Task: estimate the r2SCAN result for the (110) surface of vacancy-ordered double perovskite Cs2PtBr6 (Fm-3m) (3.8 Å film).
Answer: mean NN distance 2.742 angstrom, film thickness t from the outermost nuclear positions 3.564 angstrom and shortest nearest-neighbor distance 2.495 angstrom

Q: What does PBEsol give for a nanosheet of ordered Sn$_{0.75}$Ge$_{0.25}$Te$_{0.75}$S$_{0.25}$Se?
A: The mean NN distance is 2.660 angstrom, the thickness t measured between outermost atomic centres is 3.530 angstrom, the average distance from S to its 3 nearest neighbors is 2.543 angstrom and the average distance from Te to its 3 nearest neighbors is 2.915 angstrom.